Computed values

compound, space group, case, method, remark, result
SOCl2 on am-HfO2 with a surface OH concentration of 6.7×10¹⁴ cm⁻², -, "coverage 0.84 per nm², reacted: split into SO2Cl (with O from the surface, on Hf) and Cl (on Hf), 1 S-Cl bond opened", r2SCAN+rVV10, "not checked against measurements; one small patch, and a learned potential made the glass; other products may be lower", reactive adsorption energy from the gas (negative if exothermic) -1.93 eV
cyclo[C(CH2CH3)CH2CH2CH2CH2] adsorbed on Ru/Si-terminated CsCl-type RuSi(110), -, -, r2SCAN+rVV10//rev-vdW-DF2, the same calculation in rev-vdW-DF2 missed its lab check, ΔE_form (ref. CH4(g) and H2(g)) 5.46 eV
β-phase Si3N4(0001) covered by 6.0 OH and 6.0 NH per nm², -, "reaction O-[C4H12NSi]* + MoO2Cl2 → O-MoOCl2(O[C4H12NSi])* at a full inhibitor layer of bis(dimethylamino)dimethylsilane (bound by SiMe2(NMe2)2 + H* → SiC4H12N* + C2H7N; 2.0 per nm²), less one molecule per cell,, at a gas pressure of 10 Pa, in a 1.50 nm² simulation cell", transition-state theory on r2SCAN+rVV10, not checked against measurements; the slab has a lower form; with estimated vibrations, log10(A / s⁻¹) for the reaction from the adsorbed state at 400 °C 13.2; log10 of the rate constant from the adsorbed state in s⁻¹ at 400 °C -4.5
"hydrogen interstitial (H_i) in low-density amorphous InGaZnO4, density 5.53 g/cc", -, independent structural model 5 with 168 atoms, HISS + transition-state theory with r2SCAN prefactors, "a learned potential made the glass; the activation energy is too high, to judge by measurements", "log10 D (cm²/s) at 100 °C, E_F at the CBM, with trapping in charge state -1 -24.0; log10 D (cm²/s) at 200 °C, E_F at the CBM, with trapping in charge state -1 -19.1; log10 D (cm²/s) at 300 °C, E_F at the CBM, with trapping in charge state -1 -15.9; log10 D (cm²/s) at 400 °C, E_F at the CBM, with trapping in charge state -1 -13.7"
"Si–O scission (cluster: Si(CH3)(OH)2-OSi(OH)3, model for: low-k OSG, etchant: HF, solvent: water)", -, "extra explicit waters: 3, etchant: 1 M, mechanism: associative", LC-ωPBE-D3(BJ)/SMD//B3LYP-D4, this method missed its lab check; the change with temperature is unreliable, log10(k_Eyring/s⁻¹) per bond at 80 °C with 1 mol/L etchant -0.2
substitutional Pt at a site 5.2 Å below the Rh(110) surface, -, -, r2SCAN+rVV10 on rescaled rev-vdW-DF2 geometries, the same calculation in rev-vdW-DF2 missed its lab check on pure metals, Pt-for-Rh substitution energy vs. solid platinum and rhodium -0.06 eV
H-terminated Si(111) (one H per surface Si atom), -, "etch step (*Si)SiH2(OH) + H2O(g) → *SiH + SiH2(OH)2(g) (H2O breaking the last Si-Si back bond), in-plane cell area of 1.15 nm²", transition-state theory on RPBE//r2SCAN+rVV10, r2SCAN+rVV10 missed its lab check on barriers, log10 of the elementary-step rate per free surface site in s⁻¹ from the gas at p = 1 Torr and T = 25 °C -20.7; log10 of the elementary-step rate per free surface site in s⁻¹ from the gas at p = 1 Torr and T = 250 °C -10.8; log10 of the elementary-step rate per free surface site in s⁻¹ from the gas at p = 1 Torr and T = 600 °C -5.5
silicon carbide, "P63mc, No. 186", "silicon interstitial at the 90-degree Si-core basal-plane Shockley partial, 4H polytype, Burgers vector 1/3⟨1-100⟩, line along ⟨11-20⟩, glide plane (0001), core structure: glide set, with the double-period reconstruction, one defect per 12.3 Å of line", r2SCAN, -, "lowest-energy site to core center distance (q = +1) 0.4 Å; Voronoi excess volume, before segregation, of its most favourable core site at charge +1 2.7 %"
bare Cu(100), -, "reaction HfCl4 → HfCl3* + Cl* at a full inhibitor layer of aniline (bound by aniline → C6H6N* + ½ H2; 3.9 per nm²), 1.01 nm² cell, gas at 10 Pa", transition-state theory on r2SCAN+rVV10, "not checked against measurements; the inhibitors move aside, over an unknown barrier; the product can fall back, so it assumes a further step that takes 1 s; the top may be a constrained point on the way into the layer; with estimated vibrations", "log10(r_net / s⁻¹) per site at 150 °C, competing reactions neglected -6.4; log10(r_net / s⁻¹) per site at 250 °C, competing reactions neglected -7.5; log10(r_net / s⁻¹) per site at 350 °C, competing reactions neglected -8.2"
bixbyite indium oxide, "Ia-3, No. 206", "H interstitial, net charge +1 e", r2SCAN, -, average Bader charge of 2 In atoms 2.9 Å from the defect center 1.94 e; Bader charge of one In atom 3.0 Å from the defect center 1.93 e; Bader charge of one O atom 3.2 Å from the defect center -1.28 e; Bader charge of one O atom 3.5 Å from the defect center -1.28 e; average Bader charge of 2 O atoms 3.6 Å from the defect center -1.28 e; Bader charge of one In atom 3.7 Å from the defect center 1.92 e
a-SiO2 (4.1 OH/nm²), -, "reaction Mo(cht)(CO)3 → Mo(cht)(CO)2* + CO (Mo(cht)(CO)3 = tricarbonyl(cycloheptatriene)molybdenum), at a gas pressure of 10 Pa, in a 1.45 nm² simulation cell", transition-state theory on rev-vdW-DF2//r2SCAN+rVV10, this method missed its lab check on sticking probabilities; one patch of a glass that a learned potential made; the slab has a lower form, "log10(r_net / s⁻¹) per site at 150 °C, competing reactions neglected -11.7; log10(r_net / s⁻¹) per site at 250 °C, competing reactions neglected -9.7; log10(r_net / s⁻¹) per site at 350 °C, competing reactions neglected -8.4; log10(r_net / s⁻¹) per site at 450 °C, competing reactions neglected -7.3"
Si in place of one Ru atom 2.3 Å below the Ru(10-11) surface, -, -, r2SCAN+rVV10 on rescaled rev-vdW-DF2 geometries, the same calculation in rev-vdW-DF2 missed its lab check on pure metals, Si-for-Ru substitution energy vs. solid silicon and ruthenium -0.40 eV; energy change on moving the impurity to this site from an equivalent site 4.4 Å below the surface 0.04 eV
"TiSi2 (Strukturbericht C54), (113) twin boundary, P on Ti site", -, "one solute per 0.72 nm² of boundary, lattice parameters ordered a < b < c", r2SCAN, not checked against measurements; the solute relaxes over 1 Å off that site, "segregation energy at the most stable site, relative to a substitutional site in bulk TiSi2 (negative = favorable segregation) -2.46 eV"
"MoO2I2 + SiH4 → MoO2(SiH3)I + HI (silylation, gas phase)", -, -, ωB97X-D3(BJ), -, newly formed H–I bond distance in product 2 1.61 Å; Mayer bond order of the new H-I bond in the second product 0.99
gas-phase reaction SiMe(OMe)3 + HF → SiMeF(OMe)2 + MeOH, -, -, PBE0-D3(BJ), not checked against measurements; the barrier from the reactants' complex may be much higher, "enthalpy of activation at 298 K (one step, relative to separated reactants) 49.6 kJ/mol; activation entropy at 298 K and 1 bar for a single step, relative to separated reactants -164 J/(mol K)"
clean Mo(110), -, "one impact of a neutral 15 eV Ar atom, at normal incidence, aiming point 0.1 Å from the center of the largest gap between surface atoms, line of incidence 1.56 and 1.72 Å from two surface Mo atoms, substrate at 0 K, depths relative to the highest substrate atom, positive into the substrate", r2SCAN molecular dynamics, "one trajectory, not a mean", "E_kin,proj(t = 1.3 fs) 15.03 eV; E_kin,proj(t = 8.9 fs) 14.99 eV; E_kin,proj(t = 16.6 fs) 14.63 eV; E_kin,proj(t = 24.4 fs) 13.48 eV; E_kin,proj(t = 32.9 fs) 9.86 eV; E_kin,proj(t = 41.6 fs) 3.34 eV"
"Hf0.5Zr0.5O2 in the tetragonal P42/nmc structure with Mg replacing 6.25% of the cations, charge-balanced by vacancies on 3.12% of the O sites", -, "fully relaxed, single Hf15Zr15Mg2O62 SQS", HSE06, "not checked against measurements; the tetragonal cell is distorted, and is tetragonal only on average", calculated electronic band gap (counting any defect levels) 5.78 eV
gaseous GeOCl2, -, name: dichlorooxogermanium, PBE0-D3(BJ)//ωB97X-D3(BJ), -, vertical ionisation energy (VIE) 10.74 eV
Zr3P, "P42/n, No. 86", -, r2SCAN+rVV10//rev-vdW-DF2, not checked against measurements, "heat of formation at 298 K from solid zirconium and black phosphorus, with harmonic phonons -0.973 eV atom⁻¹"
RuF3 adsorbed on the Al-terminated (100) face of RuAl after preadsorption of 5.6 CH3 species per nm², -, A = 1.07 nm², r2SCAN+rVV10//rev-vdW-DF2, "the same calculation in rev-vdW-DF2 missed its lab check on clean surfaces; the layer rearranges into a higher form than its reference, and a lower one may exist", adsorption energy E_ads (negative = bound) -7.17 eV
the gas-phase dissociation GeF3(NH2)⁻ → GeF3 + NH2⁻, -, -, ωB97M-V//ωB97X-D3(BJ), not checked against measurements, dissociation energy at 0 K 3.93 eV
amorphous In-Ga-Zn-O (In:Ga:Zn = 1:2:1), -, "Ga atom (neighbours O at 1.82, 1.85, 1.89 and 2.02 Å; nearest metal Ga at 2.80 Å; 2.25 Å from the defect) at an O vacancy (charge +2; the missing O was bonded to 2 Ga and 1 Zn; nearest metals Zn at 2.2 Å, Ga at 2.3 Å, Ga at 2.6 Å, Zn at 3.3 Å and Zn at 3.5 Å)", r2SCAN, "not checked against measurements; a learned potential made the glass; without the cell's charged background, about 0.2 eV higher per unit of positive charge; with the core hole its sign may differ", "Ga 1s binding energy shift without final-state effects, relative to the Ga average in the defect-free film 1.20 eV; initial-state chemical shift of the Ga 1s XPS binding energy from the same atom's defect-free value 1.02 eV"
clean GaN(0001)-2×2 with Ga adatoms, -, "band of the symmetric stretch of H bonded to two Ga (mixed with the antisymmetric stretch of H bonded to two Ga; one mode per cell) at the reacting site after the step H2(g) → H* + H* (at an adatom and the nearest rest atom (bare Ga and bare Ga)), simulation cell of 1.0 nm²", PBEsol, not checked against measurements; the product may have lower forms, out-of-plane IR intensity per cell 0.9 km/mol
amorphous In-Ga-Zn-O (In:Ga:Zn = 5:1:6), -, "O atom (bonded to 2 In and 2 Zn; 3.02 Å from the defect) at an O vacancy (charge +2; the missing O was bonded to 3 In and 1 Zn; nearest metals In at 2.4 Å, In at 2.5 Å, Zn at 2.7 Å, In at 2.9 Å and Zn at 3.1 Å)", r2SCAN, such values missed their lab check; a learned potential made the glass, ¹⁷O quadrupole coupling C_Q (eQV_zz/h) -2.83 MHz; electric field gradient asymmetry parameter 0.76